DFT results

According to DFT (r2SCAN), hexagonal caesium platinide in P6_3/mmc has a formation energy of -0.08 eV/atom.
At the DFT (r2SCAN) level, monoclinic N4W2Zr in Cc shows a formation energy of -1.10 eV/atom.